Relaxed structures from a DFT study of these cases:
- an O vacancy with added H near the interface of amorphous SiO2 on amorphous InGaZnO4
- an O vacancy near the interface of amorphous SiO2 on amorphous InGaZnO4

They can include metastable forms and reference structures, such as a clean host or a free molecule. Learned potentials proposed many of the starting structures, and made any amorphous part.

A periodic cell (Ga20HIn20O149Si35Zn20, charge +3), relaxed in r2SCAN:
245
Lattice="11 0 0 0 11 0 0 0 26.3236" pbc="T T T"
Si 9.191 9.993 0.032
O 9.518 0.526 0.086
O 6.375 1.739 0.093
O 7.516 9.763 0.23
O 4.774 10.064 0.238
In 4.635 5.351 0.347
O 1.113 7.556 0.331
O 5.65 7.198 0.575
Zn 9.039 2.162 0.671
Zn 0.144 5.784 0.739
Ga 6.247 0.084 0.782
O 9.157 6.062 0.85
O 1.953 10.312 0.935
O 2.341 2.479 1.151
O 9.916 9.146 1.233
H 5.485 7.517 1.493
Ga 0.788 8.817 1.85
In 8.767 7.561 2.091
O 8.784 3.168 2.228
O 0.671 4.709 2.281
O 4.177 5.08 2.329
In 1.798 0.94 2.411
O 6.211 0.004 2.567
Zn 2.478 4.005 2.743
O 2.268 8.236 2.874
Ga 10.396 3.545 3.007
O 5.861 2.802 3.111
O 10.634 7.426 3.103
Zn 4.961 9.503 3.153
O 3.463 10.773 3.243
O 0.181 1.928 3.292
O 0.636 10.229 3.252
Zn 3.467 6.843 3.402
O 5.184 7.689 3.46
Zn 7.681 2.371 3.591
Ga 5.511 4.524 3.629
O 8.006 8.542 3.724
O 2.934 2.407 3.751
O 7.002 5.568 3.91
In 4.858 1.213 3.991
Zn 0.492 5.913 4.072
Ga 2.212 9.669 4.131
Zn 7.374 10.324 4.116
O 2.382 5.567 4.383
O 8.504 0.804 4.462
O 10.149 4.438 4.63
In 10.637 0.552 4.783
Zn 6.657 7.337 4.806
In 9.832 8.234 4.901
O 5.618 10.364 4.972
O 4.763 4.554 5.346
O 1.793 0.424 5.444
Ga 2.571 2.084 5.547
O 7.222 3.041 5.583
In 8.202 4.919 5.55
O 2.821 8.818 5.631
O 8.559 6.949 5.923
O 10.756 9.74 5.875
O 4.383 1.859 5.986
Ga 3.1 4.996 6.028
O 0.224 6.9 5.972
Zn 4.766 9.156 6.225
O 10.247 1.802 6.449
O 1.863 3.58 6.396
Zn 10.843 3.653 6.43
In 8.106 1.355 6.59
Ga 1.792 7.61 6.595
Ga 5.571 3.439 6.702
O 6.125 7.855 6.817
O 8.167 10.311 7.039
O 2.951 6.349 7.223
O 9.434 4.751 7.333
In 1.927 10.496 7.344
O 6.656 4.869 7.535
Ga 9.972 6.595 7.473
O 6.189 1.686 7.681
Zn 9.998 9.812 7.707
O 4.092 10.147 7.731
Ga 4.488 0.95 7.796
Ga 7.473 8.765 7.781
O 4.101 3.899 7.932
O 2.678 1.391 7.98
O 1.513 8.602 8.143
Zn 5.623 6.498 8.326
O 9.177 8.092 8.267
Ga 2.405 3.146 8.444
O 8.549 2.228 8.529
Zn 10.437 1.692 8.574
O 0.274 10.958 8.572
Ga 7.937 4.02 8.659
O 0.371 6.16 8.702
O 0.56 3.301 8.805
In 2.264 6.951 9.382
O 4.316 7.597 9.367
Ga 6.7 1.474 9.512
O 6.824 9.206 9.468
O 4.907 0.735 9.748
Ga 10.742 4.734 9.668
In 4.721 9.57 9.838
O 6.604 3.319 9.919
Zn 4.805 4.069 9.882
O 8.915 4.962 9.919
Zn 0.844 9.689 10.127
O 3.083 3.028 10.236
O 6.255 6.111 10.371
O 3.428 5.551 10.545
O 2.782 10.134 10.754
O 7.606 0.693 10.866
In 8.295 9.635 10.927
O 10.226 10.389 10.914
O 1.333 8.005 11.033
In 3.068 1.145 11.052
Ga 7.89 5.868 11.221
O 0.483 5.029 11.327
Ga 4.748 6.696 11.292
O 9.729 2.553 11.414
Zn 2.288 4.26 11.513
O 8.925 7.329 11.655
Ga 10.515 0.944 11.914
In 7.716 2.631 11.882
O 4.763 8.512 11.922
O 1.218 1.651 11.989
O 5.645 2.511 12.282
In 0.112 6.948 12.368
Zn 10.502 3.908 12.624
O 7.595 4.651 12.57
In 2.668 8.951 12.711
O 7.577 9.501 12.863
O 4.549 5.721 13.013
O 3.546 1.131 13.095
O 2.18 6.894 13.3
O 2.431 4.186 13.436
O 9.875 0.096 13.477
Si 5.08 1.534 13.49
Ga 5.749 9.194 13.459
O 5.899 0.134 13.578
Zn 8.502 7.908 13.559
O 10.313 5.553 13.737
O 10.391 8.433 13.707
O 1.339 10.206 13.693
Si 3.091 5.651 13.831
Zn 7.864 0.193 13.932
In 5.935 4.221 13.879
In 1.849 2.075 14.034
O 8.172 2.14 14.034
O 10.803 2.729 14.113
Si 10.827 9.927 14.156
O 6.566 7.676 14.257
O 4.057 9.214 14.402
O 5.132 2.511 14.741
Si 9.431 2.614 14.982
Si 9.752 5.521 15.26
O 3.368 5.733 15.413
O 8.61 6.702 15.358
O 9.069 4.089 15.547
O 6.342 5.282 15.515
Si 6.95 6.731 15.534
O 10.444 10.09 15.739
O 1.909 2.007 16.023
Si 4.017 9.681 15.98
O 9.722 1.63 16.227
O 5.39 10.515 16.186
O 7.913 10.838 16.228
O 10.912 5.782 16.345
O 2.738 10.553 16.385
Si 9.514 0.08 16.61
O 4.337 3.721 16.804
Si 3.561 5.107 16.896
O 6.57 7.469 16.909
O 4.099 8.421 16.969
Si 6.529 0.187 17.084
Si 2.404 0.972 17.128
O 6.268 1.77 17.259
O 2.098 4.856 17.553
Si 4.916 2.558 17.736
Si 5.177 7.496 17.735
Si 0.605 5.431 17.752
O 3.747 1.454 17.922
O 4.426 6.08 17.865
O 9.79 10.849 18.17
O 1.279 0.731 18.278
O 6.653 10.505 18.542
O 10.716 4.389 18.623
O 0.713 6.804 18.599
Si 10.915 0.558 19.108
O 5.311 3.305 19.121
O 5.669 8.096 19.159
O 10.286 1.971 19.586
O 2.732 8.202 19.601
Si 5.97 9.604 19.682
Si 1.485 7.216 19.933
Si 10.588 3.497 19.954
O 4.497 10.178 20.105
O 0.138 10.656 20.421
Si 4.986 3.972 20.522
O 5.073 5.595 20.624
O 2.062 5.919 20.742
Si 3.484 9.092 20.734
O 0.937 3.536 20.847
O 0.491 8.061 20.889
O 3.484 3.613 20.991
O 9.417 4.079 20.954
O 6.883 9.534 21.012
Si 2.15 4.424 21.359
Si 0.746 9.572 21.43
O 6.077 3.393 21.558
O 4.356 8.05 21.629
O 2.343 9.806 21.634
Si 5.124 6.661 21.822
O 6.4 0.791 22.173
O 6.691 6.844 22.172
Si 6.918 10.281 22.448
Si 9.199 3.856 22.528
Si 6.621 2.312 22.589
O 8.178 2.658 22.87
O 9.072 7.813 22.863
O 0.009 9.677 22.865
O 8.471 10.387 22.915
O 2.194 4.665 23.005
O 4.378 6.084 23.189
Si 7.916 6.754 23.174
O 10.59 3.587 23.286
O 8.538 5.213 23.283
Si 9.548 9.29 23.381
O 6.07 9.546 23.615
Si 2.852 5.943 23.705
O 1.825 7.218 23.8
O 5.795 2.542 23.963
O 7.383 6.897 24.731
Si 0.044 3.752 24.832
O 9.584 9.222 24.998
O 1.315 2.738 25.087
O 0.416 5.235 25.271
In 6.163 8.57 25.349
O 2.956 8.941 25.306
O 3.118 6.143 25.425
Si 2.09 7.577 25.377
O 3.115 0.79 25.492
Si 5.662 2.843 25.5
In 8.273 5.121 25.615
O 4.043 3.233 25.747
O 9.604 3.465 25.664
Si 2.63 2.295 25.908
O 6.315 4.311 25.922
Si 3.167 10.304 26.179

A periodic cell (Ga20HIn20O149Si35Zn20, charge +2, net moment 1 μB), relaxed in r2SCAN:
245
Lattice="11 0 0 0 11 0 0 0 26.3236" pbc="T T T"
O 7.426 9.624 0.158
Si 9.113 9.878 0.169
O 6.694 1.809 0.313
O 4.641 3.671 0.503
O 1.475 7.473 0.532
Zn 8.78 2.108 0.625
Zn 0.446 5.665 0.553
Ga 6.301 0.068 0.668
O 9.329 0.338 0.712
O 2.162 2.464 0.686
In 5.419 5.686 0.839
O 2.178 10.386 0.785
O 9.495 5.919 0.918
O 9.851 8.827 1.199
Zn 3.021 3.8 1.943
Ga 0.643 8.609 1.925
In 1.936 0.936 2.147
H 3.001 8.71 2.114
O 9.05 3.18 2.207
O 1.059 4.691 2.197
In 8.729 7.239 2.193
O 6.236 10.887 2.462
O 4.324 5.294 2.625
O 2.523 8.265 2.832
Ga 10.709 3.537 2.857
O 10.788 7.347 3.149
O 0.723 10.141 3.108
O 6.053 2.842 3.151
O 3.581 10.736 3.221
O 0.455 1.914 3.256
Zn 5.142 9.493 3.298
O 3.158 2.404 3.403
Zn 7.893 2.45 3.526
Ga 5.655 4.525 3.749
Zn 3.668 6.828 3.691
O 8.121 8.499 3.724
In 5.026 1.212 3.92
O 7.161 5.62 3.852
Zn 7.543 10.32 3.944
Zn 0.757 5.816 4.001
Ga 2.246 9.866 4.173
O 5.137 7.904 4.279
O 8.588 0.833 4.395
O 10.389 4.423 4.521
In 10.699 0.607 4.693
O 2.421 6.086 4.916
In 9.936 8.199 4.911
Zn 6.85 7.319 5.02
O 5.873 10.532 5.008
Ga 2.643 2.179 5.197
O 1.853 0.501 5.334
O 4.858 4.599 5.416
In 8.466 4.895 5.422
O 7.349 3.121 5.579
O 2.75 8.938 5.648
O 10.769 9.817 5.782
O 4.377 1.886 5.873
O 8.608 6.918 5.902
O 0.211 6.943 6.082
Zn 4.9 9.126 6.086
O 1.944 3.555 6.224
Ga 3.241 4.974 6.275
O 10.276 1.834 6.382
Zn 10.966 3.655 6.43
In 8.14 1.354 6.524
Ga 1.917 7.492 6.497
Ga 5.687 3.474 6.719
O 6.23 7.894 6.982
O 8.245 10.388 7.177
O 9.512 4.751 7.307
In 2.025 10.453 7.261
O 3.071 6.382 7.423
Ga 10.049 6.601 7.546
O 6.211 1.754 7.611
O 6.66 4.882 7.627
O 4.23 10.123 7.627
Ga 4.543 0.938 7.664
Zn 10.098 9.801 7.657
O 4.071 3.891 7.872
Ga 7.544 8.836 7.886
O 2.757 1.299 8.047
O 1.568 8.579 8.098
O 9.245 8.115 8.274
Ga 2.455 3.043 8.447
Zn 5.703 6.573 8.416
Zn 10.464 1.657 8.481
O 8.575 2.224 8.498
O 0.366 10.964 8.499
Ga 7.989 4.027 8.644
O 0.612 3.282 8.726
O 0.414 6.141 8.774
In 2.311 6.987 9.392
Ga 6.762 1.478 9.471
O 4.367 7.646 9.491
O 6.881 9.212 9.567
O 4.986 0.742 9.685
Ga 10.804 4.683 9.684
In 4.773 9.62 9.815
O 6.637 3.313 9.916
Zn 4.854 4.114 9.87
O 8.968 4.953 9.921
Zn 0.918 9.694 10.056
O 3.143 3.035 10.23
O 6.29 6.125 10.411
O 3.5 5.556 10.557
O 2.833 10.15 10.752
O 7.648 0.718 10.868
O 10.292 10.405 10.86
In 3.134 1.152 11.036
In 8.36 9.66 10.975
O 1.377 8.028 11.06
Ga 7.936 5.872 11.226
O 0.548 5 11.336
Ga 4.778 6.745 11.325
O 9.761 2.56 11.403
Zn 2.371 4.281 11.524
O 8.946 7.349 11.659
Ga 10.563 0.948 11.874
In 7.733 2.652 11.866
O 1.263 1.66 11.974
O 4.773 8.542 12.008
O 5.673 2.529 12.321
In 0.136 6.949 12.353
Zn 10.554 3.883 12.617
O 7.595 4.661 12.572
In 2.687 8.964 12.742
O 7.583 9.505 12.89
O 3.58 1.136 13.093
O 4.561 5.755 13.059
O 9.897 0.093 13.428
O 2.455 4.197 13.45
O 2.181 6.897 13.358
Si 5.097 1.565 13.532
Ga 5.743 9.225 13.53
O 5.917 0.162 13.626
O 10.212 5.548 13.634
Zn 8.503 7.907 13.58
O 10.401 8.431 13.694
O 1.347 10.212 13.734
Zn 7.887 0.211 13.877
In 5.948 4.254 13.898
Si 3.106 5.658 13.882
In 1.882 2.081 14.018
O 8.194 2.134 14.019
O 10.83 2.724 14.131
Si 10.821 9.927 14.153
O 6.579 7.746 14.367
O 4.043 9.237 14.48
O 5.109 2.563 14.774
Si 9.445 2.599 14.979
Si 9.731 5.508 15.182
O 8.613 6.698 15.378
O 9.065 4.08 15.525
O 6.34 5.31 15.547
O 3.399 5.688 15.467
Si 6.955 6.756 15.609
O 10.362 10.075 15.719
O 2.04 2.06 15.996
O 10.997 5.759 16.132
Si 4.008 9.724 16.051
O 9.706 1.603 16.217
O 5.343 10.623 16.204
O 7.869 10.827 16.37
O 2.7 10.557 16.475
Si 9.478 0.061 16.645
O 4.338 3.756 17.028
Si 3.547 5.141 16.994
O 6.606 7.447 17.02
Si 2.417 1.027 17.147
O 4.175 8.494 17.07
Si 6.472 0.217 17.172
O 6.272 1.81 17.352
O 2.047 4.979 17.604
Si 0.548 5.58 17.629
Si 5.209 7.525 17.846
Si 4.921 2.55 17.901
O 4.41 6.134 17.945
O 3.751 1.434 17.997
O 1.219 0.933 18.234
O 9.839 10.836 18.192
O 0.578 7.072 18.267
O 10.549 4.638 18.503
O 6.43 10.527 18.631
Si 10.857 0.766 19.063
O 10.041 2.15 19.296
O 5.679 8.087 19.299
O 5.327 3.136 19.367
O 2.603 8.193 19.608
Si 1.16 7.457 19.708
Si 10.299 3.663 19.767
Si 5.873 9.614 19.834
O 3.063 4.026 20.367
O 4.389 10.005 20.383
O 0.187 0.092 20.491
O 0.158 8.455 20.494
Si 4.645 3.892 20.599
O 1.354 6.101 20.558
O 0.598 3.601 20.713
O 9.08 4.22 20.724
O 5.176 5.412 20.825
Si 3.324 8.899 20.883
Si 1.756 4.636 21.065
O 6.85 9.774 21.108
Si 0.575 9.782 21.337
O 2.158 9.672 21.704
O 4.007 7.706 21.777
O 4.897 3.07 21.971
Si 4.97 6.439 22.046
Si 8.788 4.003 22.294
O 6.464 6.948 22.386
O 7.481 3.108 22.522
O 6.082 0.861 22.616
Si 6.742 10.391 22.611
O 1.939 4.774 22.666
O 10.79 9.816 22.74
Si 6.053 2.435 22.884
O 8.861 8.026 22.944
O 10.107 3.413 23.014
O 8.273 10.588 23.137
O 8.502 5.414 23.173
Si 7.775 6.9 23.276
O 4.381 5.607 23.352
Si 9.403 9.485 23.446
O 5.914 9.425 23.586
Si 2.937 5.044 23.881
O 5.686 2.753 24.435
Si 10.563 3.371 24.569
O 2.963 3.658 24.737
O 0.736 2.289 24.79
O 2.39 6.269 24.825
O 7.387 6.961 24.88
O 2.829 9.031 25.046
O 9.667 9.458 25.04
O 2.977 0.888 25.061
O 10.898 4.872 25.152
In 5.913 8.51 25.346
Si 2.251 2.334 25.382
O 9.164 3.072 25.361
In 8.676 5.2 25.52
Si 2.704 7.555 25.744
Si 3.16 10.454 25.826
Si 5.912 3.104 25.986
O 6.86 4.449 26.156
O 4.778 10.284 26.225
O 4.3 7.335 26.284

A periodic cell (Ga20HIn20O149Si35Zn20, charge +2, net moment 1 μB), relaxed in r2SCAN:
245
Lattice="11 0 0 0 11 0 0 0 26.3236" pbc="T T T"
Si 9.318 9.971 0.15
O 6.952 1.767 0.237
O 7.63 9.895 0.171
O 4.723 3.297 0.448
O 1.173 7.557 0.397
O 9.829 0.411 0.521
In 5.058 5.442 0.536
Zn 8.974 2.059 0.64
Ga 6.325 0.144 0.715
Zn 0.29 5.639 0.672
O 2.112 2.616 0.796
O 2.16 10.546 0.752
O 9.383 5.933 0.963
O 6.429 7.329 1.115
O 9.829 8.883 1.259
H 5.914 7.569 1.947
In 8.55 7.321 2.137
Ga 0.545 8.606 2.1
In 1.801 0.983 2.179
O 8.985 3.155 2.221
Zn 2.751 3.881 2.2
O 0.914 4.767 2.31
O 4.206 5.225 2.499
O 6.159 10.977 2.488
O 2.21 8.248 2.894
Ga 10.578 3.589 2.971
O 0.608 10.257 3.142
O 5.972 2.853 3.174
O 10.562 7.336 3.199
Zn 4.918 9.542 3.157
O 3.45 10.814 3.207
O 0.386 1.996 3.343
O 3.053 2.448 3.509
Zn 7.802 2.451 3.541
Zn 3.465 6.886 3.461
O 5.196 7.754 3.544
Ga 5.553 4.563 3.681
O 8.006 8.545 3.738
In 4.903 1.244 3.923
O 7.071 5.629 3.853
Zn 7.392 10.341 3.996
Zn 0.607 5.915 4.134
Ga 2.186 9.759 4.085
O 8.511 0.827 4.407
O 10.249 4.465 4.606
In 10.644 0.589 4.709
O 2.391 6.091 4.87
Zn 6.674 7.38 4.872
In 9.781 8.237 4.944
O 5.668 10.445 4.944
Ga 2.552 2.167 5.284
O 1.786 0.494 5.378
O 4.796 4.6 5.378
In 8.298 4.953 5.49
O 7.283 3.11 5.598
O 2.803 8.94 5.624
O 10.742 9.791 5.806
O 4.319 1.893 5.915
O 8.48 6.972 5.953
O 0.161 6.959 6.06
Ga 3.187 4.995 6.222
Zn 4.783 9.231 6.166
O 1.875 3.582 6.288
O 10.226 1.822 6.406
Zn 10.865 3.663 6.437
In 8.099 1.36 6.537
Ga 1.892 7.516 6.453
Ga 5.613 3.456 6.684
O 6.093 7.907 6.846
O 8.174 10.336 7.047
O 9.432 4.779 7.331
In 1.94 10.476 7.256
O 3.037 6.391 7.395
Ga 10.001 6.621 7.54
O 6.159 1.731 7.625
O 6.605 4.896 7.584
Ga 4.46 0.982 7.731
Zn 10.023 9.807 7.656
O 4.13 10.17 7.709
Ga 7.468 8.794 7.784
O 4.039 3.9 7.869
O 2.667 1.331 8.075
O 1.524 8.582 8.053
Zn 5.583 6.557 8.332
O 9.171 8.123 8.282
Ga 2.385 3.091 8.427
Zn 10.416 1.669 8.506
O 8.522 2.234 8.503
O 0.287 10.955 8.524
Ga 7.931 4.046 8.635
O 0.541 3.298 8.742
O 0.362 6.161 8.769
In 2.267 7.007 9.361
Ga 6.71 1.495 9.474
O 4.331 7.658 9.452
O 6.826 9.237 9.47
O 4.927 0.774 9.724
Ga 10.748 4.705 9.681
Zn 4.799 4.121 9.845
In 4.728 9.634 9.824
O 6.586 3.333 9.906
O 8.916 4.939 9.934
Zn 0.874 9.708 10.074
O 3.083 3.061 10.219
O 6.256 6.141 10.381
O 3.453 5.581 10.538
O 2.789 10.159 10.761
O 7.61 0.717 10.85
In 8.308 9.647 10.901
O 10.246 10.39 10.889
In 3.085 1.172 11.025
O 1.345 8.03 11.045
Ga 7.889 5.883 11.215
O 0.506 5.01 11.33
Ga 4.749 6.75 11.292
O 9.735 2.548 11.411
Zn 2.333 4.307 11.514
O 8.916 7.354 11.636
Ga 10.531 0.937 11.89
In 7.713 2.665 11.852
O 1.229 1.655 11.986
O 4.752 8.549 11.982
O 5.665 2.526 12.318
In 0.108 6.95 12.343
Zn 10.535 3.877 12.615
O 7.565 4.671 12.564
In 2.671 8.965 12.73
O 7.55 9.518 12.83
O 4.541 5.763 13.035
O 3.562 1.141 13.081
O 2.434 4.206 13.44
O 2.162 6.905 13.354
O 9.883 0.092 13.457
Si 5.078 1.566 13.526
Zn 8.483 7.93 13.545
Ga 5.734 9.228 13.507
O 5.9 0.165 13.648
O 10.198 5.545 13.634
O 10.377 8.427 13.691
O 1.336 10.199 13.727
Zn 7.875 0.217 13.831
In 5.921 4.26 13.884
Si 3.092 5.665 13.868
In 1.873 2.091 14.021
O 8.185 2.139 14.018
O 10.821 2.725 14.135
Si 10.815 9.917 14.157
O 6.595 7.755 14.342
O 4.049 9.231 14.47
O 5.078 2.571 14.762
Si 9.436 2.594 14.983
Si 9.729 5.506 15.185
O 8.617 6.697 15.387
O 9.066 4.077 15.536
O 6.331 5.322 15.526
O 3.407 5.685 15.451
Si 6.962 6.761 15.59
O 10.395 10.061 15.731
O 2.037 2.057 16.003
Si 4.021 9.702 16.046
O 0.005 5.757 16.127
O 9.705 1.592 16.218
O 5.378 10.559 16.244
O 7.898 10.789 16.383
O 2.729 10.561 16.459
Si 9.501 0.046 16.646
O 4.373 3.747 16.999
Si 3.574 5.126 16.971
O 6.599 7.461 16.994
Si 2.445 1.023 17.142
O 4.145 8.457 17.055
Si 6.511 0.182 17.187
O 6.299 1.779 17.326
O 2.076 4.95 17.584
Si 0.58 5.557 17.612
Si 5.208 7.515 17.827
Si 4.96 2.542 17.87
O 4.43 6.113 17.938
O 3.781 1.438 17.985
O 9.874 10.817 18.192
O 1.267 0.898 18.251
O 0.628 7.039 18.275
O 10.592 4.609 18.488
O 6.51 10.529 18.671
Si 10.899 0.731 19.066
O 10.098 2.119 19.303
O 5.396 3.147 19.322
O 5.691 8.082 19.275
O 2.662 8.189 19.59
Si 1.234 7.425 19.703
Si 10.369 3.634 19.753
Si 5.925 9.593 19.841
O 3.156 3.969 20.415
O 4.44 10.022 20.36
O 0.215 0.047 20.497
O 0.232 8.408 20.511
Si 4.75 3.873 20.588
O 1.474 6.077 20.557
O 0.682 3.578 20.683
O 9.169 4.19 20.724
O 5.239 5.407 20.819
Si 3.392 8.902 20.854
Si 1.838 4.601 21.06
O 6.864 9.653 21.156
Si 0.644 9.747 21.335
O 2.229 9.659 21.695
O 4.096 7.725 21.753
O 5.08 3.033 21.928
Si 5.053 6.455 22.025
Si 8.898 3.939 22.292
O 6.551 6.936 22.367
O 7.665 2.938 22.495
O 6.151 0.755 22.607
O 1.991 4.744 22.675
Si 6.823 10.291 22.656
Si 6.2 2.337 22.84
O 10.908 9.755 22.77
O 8.988 7.956 22.885
O 10.243 3.443 23.032
O 8.528 5.336 23.135
O 8.377 10.511 23.115
Si 7.881 6.847 23.225
O 4.431 5.646 23.337
Si 9.501 9.409 23.437
O 6.077 9.344 23.728
Si 2.975 5.147 23.857
O 5.836 2.673 24.377
Si 10.69 3.451 24.592
O 2.411 6.522 24.63
O 0.914 2.423 24.802
O 7.558 6.928 24.837
O 3.019 3.917 24.909
O 9.751 9.338 25.038
O 2.851 9.149 25.089
O 3.167 1.073 25.191
O 10.961 4.971 25.173
O 9.299 3.113 25.392
Si 2.38 2.503 25.516
Si 2.125 7.8 25.49
In 6.33 8.512 25.538
In 8.663 5.168 25.555
Si 6.057 2.991 25.934
Si 3.249 10.598 25.918
O 6.821 4.441 26.125
O 4.844 10.255 26.283

A periodic cell (Ga20HIn20O149Si35Zn20, charge -2, net moment 1 μB), relaxed in r2SCAN:
245
Lattice="11 0 0 0 11 0 0 0 26.3236" pbc="T T T"
O 6.297 4.667 0.076
O 7.601 10.125 0.102
O 4.729 10.421 0.053
Si 9.255 10.045 0.203
O 6.755 1.947 0.365
O 1.101 7.449 0.51
Zn 8.739 2.099 0.645
O 4.324 2.978 0.587
O 9.854 0.494 0.669
O 1.687 2.476 0.662
Zn 0.133 5.688 0.683
In 4.75 6.321 0.725
Ga 6.218 0.249 0.773
O 2.008 10.408 0.833
O 9.206 5.94 1.162
O 9.714 8.915 1.268
O 6.253 7.843 1.377
In 0.811 0.817 1.66
Zn 2.944 3.591 1.88
Ga 0.531 8.473 2.078
O 8.976 3.154 2.222
O 0.913 4.743 2.242
In 8.288 7.408 2.227
O 4.279 5.311 2.55
O 6.331 10.919 2.556
Zn 5.235 9.143 2.693
Ga 10.596 3.611 2.934
O 2.191 8.142 2.935
O 0.567 10.174 3.11
O 3.807 10.446 3.141
O 6.039 2.86 3.174
O 10.5 7.323 3.217
O 0.317 1.965 3.3
O 3.153 2.44 3.394
Zn 7.831 2.392 3.587
Ga 5.612 4.579 3.641
Zn 3.519 6.879 3.59
In 4.879 1.161 3.697
O 7.15 5.674 3.849
O 7.972 8.596 3.943
Ga 2.305 9.779 3.906
Zn 0.69 5.918 3.976
O 5.056 7.933 4.237
Zn 7.309 10.368 4.301
O 8.577 0.816 4.462
O 10.333 4.463 4.596
In 10.731 0.57 4.758
O 2.363 6.083 4.927
Zn 6.739 7.28 5.042
In 9.835 8.246 4.975
Ga 2.628 2.217 5.112
O 1.915 0.52 5.242
O 4.908 4.745 5.384
O 5.701 10.8 5.361
In 8.418 4.934 5.458
O 2.676 8.987 5.601
O 4.459 2.083 5.712
O 7.351 3.127 5.652
Zn 4.762 9.019 5.898
O 10.837 9.79 5.851
O 8.579 6.93 6.065
O 0.174 6.983 6.133
O 1.972 3.547 6.238
Ga 3.252 5 6.221
O 10.3 1.85 6.398
Zn 10.983 3.678 6.404
Ga 1.903 7.516 6.443
In 8.152 1.35 6.574
Ga 5.659 3.488 6.637
O 6.178 7.849 6.94
Ga 4.789 0.689 6.962
O 8.294 10.293 6.997
In 2.059 10.464 7.161
O 9.519 4.729 7.364
O 3.065 6.406 7.39
Ga 10.024 6.615 7.582
O 4.295 10.007 7.582
O 6.214 1.617 7.696
O 6.668 4.842 7.662
Zn 10.133 9.811 7.686
O 3.047 1.211 7.843
O 4.11 3.924 7.825
Ga 7.544 8.793 7.758
O 1.628 8.598 8.144
Ga 2.574 2.891 8.322
Zn 10.524 1.671 8.444
Zn 5.728 6.531 8.372
O 9.239 8.149 8.396
O 8.623 2.168 8.533
O 0.446 10.996 8.467
Ga 8.027 3.961 8.613
O 0.729 3.233 8.706
O 0.393 6.147 8.824
In 2.358 6.92 9.351
O 6.897 9.306 9.416
O 4.417 7.594 9.506
Ga 6.689 1.356 9.566
Ga 10.872 4.606 9.646
Zn 4.877 4.045 9.748
In 4.759 9.604 9.671
O 6.659 3.244 9.918
Zn 1.043 9.606 9.943
O 9.019 4.796 9.977
O 5.096 0.589 10.118
O 3.201 2.932 10.157
O 6.408 6.176 10.399
O 3.601 5.482 10.539
In 8.487 9.5 10.728
O 2.85 10.085 10.772
O 10.411 10.288 10.8
O 7.813 0.708 10.946
In 3.265 1.08 11.065
O 1.475 7.938 11.061
Ga 8.03 5.859 11.186
O 0.653 4.923 11.304
Ga 4.854 6.707 11.285
O 9.921 2.507 11.369
Zn 2.472 4.185 11.463
O 9.097 7.294 11.596
In 7.877 2.756 11.736
Ga 10.688 0.859 11.76
O 1.38 1.574 11.999
O 4.802 8.448 12.061
In 0.225 6.866 12.309
O 5.842 2.53 12.393
Zn 10.734 3.789 12.6
O 7.693 4.694 12.578
O 7.598 9.402 12.623
In 2.754 8.901 12.701
O 3.718 1.135 13.148
O 4.654 5.702 13.062
Zn 7.984 0.254 13.216
O 10.008 0.035 13.334
O 2.55 4.139 13.424
O 2.256 6.838 13.383
Zn 8.581 7.934 13.474
Ga 5.834 9.205 13.472
O 6.056 0.121 13.624
Si 5.249 1.541 13.573
O 10.329 5.465 13.619
O 10.469 8.367 13.659
O 1.437 10.122 13.782
O 8.326 2.094 13.901
In 6.061 4.222 13.887
Si 3.198 5.6 13.863
In 1.994 2.026 14.019
Si 10.883 9.869 14.107
O 10.957 2.672 14.155
O 6.781 7.838 14.422
O 4.175 9.243 14.513
O 5.272 2.523 14.834
Si 9.527 2.519 14.918
Si 9.833 5.428 15.155
O 8.745 6.627 15.398
O 9.148 4.003 15.49
O 6.404 5.361 15.509
O 3.483 5.64 15.461
Si 7.105 6.766 15.611
O 10.363 10.008 15.656
O 2.18 2.054 16.01
O 0.107 5.67 16.114
Si 4.158 9.755 16.061
O 9.76 1.533 16.175
O 5.426 10.739 16.252
O 2.828 10.548 16.514
O 7.939 10.774 16.58
Si 9.541 10.998 16.629
Si 3.67 5.164 16.998
O 4.466 3.783 17.077
O 6.773 7.418 17.056
O 4.373 8.55 17.111
Si 2.563 1.029 17.161
Si 6.552 0.26 17.265
O 6.396 1.861 17.487
O 2.174 5.016 17.633
Si 0.646 5.54 17.616
O 4.535 6.173 17.937
Si 5.378 7.545 17.873
O 3.869 1.463 18.041
Si 5.025 2.594 17.986
O 10.054 10.742 18.139
O 1.386 0.927 18.265
O 0.607 7.032 18.268
O 10.672 4.564 18.473
O 6.422 10.579 18.727
Si 0 0.711 19.026
O 10.152 2.076 19.2
O 5.838 8.093 19.341
O 5.344 3.208 19.465
Si 10.38 3.574 19.718
Si 1.152 7.421 19.727
O 2.64 8.07 19.658
Si 5.928 9.625 19.915
O 3.111 4.218 20.432
O 4.404 9.93 20.389
O 0.293 0.095 20.487
O 0.185 8.487 20.464
O 9.089 4.049 20.584
O 1.209 6.081 20.615
O 0.66 3.534 20.701
Si 4.676 3.965 20.712
Si 3.368 8.816 20.913
O 5.326 5.429 21
Si 1.728 4.648 21.122
O 6.859 9.86 21.205
Si 0.643 9.78 21.342
O 2.215 9.623 21.705
O 4.047 7.672 21.843
O 4.812 3.075 22.053
Si 8.756 4.131 22.166
Si 5.016 6.436 22.236
O 7.363 3.414 22.53
O 6.231 1.032 22.638
O 8.66 5.676 22.63
O 1.848 4.763 22.718
O 6.432 7.037 22.693
Si 6.91 10.57 22.686
O 10.915 9.839 22.763
O 8.836 8.255 22.903
Si 6.043 2.583 22.982
O 9.983 3.509 23.006
O 8.493 10.831 23.019
Si 7.943 6.966 23.256
O 4.288 5.551 23.414
Si 9.488 9.637 23.449
O 6.238 9.681 23.808
Si 2.822 5.061 23.96
O 5.697 2.874 24.528
Si 10.387 3.474 24.578
O 0.575 2.369 24.687
O 2.828 3.678 24.819
O 2.267 6.332 24.809
O 7.845 6.891 24.879
O 9.742 9.617 25.043
O 2.791 0.863 25.134
H 5.202 7.274 25.191
O 8.954 3.113 25.343
O 10.669 4.922 25.253
Si 2.062 2.333 25.406
O 2.912 8.919 25.354
In 6.315 8.583 25.509
In 8.324 5.109 25.884
Si 2.513 7.444 25.986
Si 3.11 10.461 25.995
Si 5.695 3.136 26.15
